According to RPBE, diffusion of the Co vacancy along the Σ5 (310)[001] symmetric tilt grain boundary in fluorite CoSi2 (remark: not checked against measurements) has an E_m along [001] of 2.14 eV, a lowest-direction migration energy relative to bulk of -0.17 eV and a migration barrier in the easiest direction minus the bulk's, plus the segregation energy of -1.24 eV.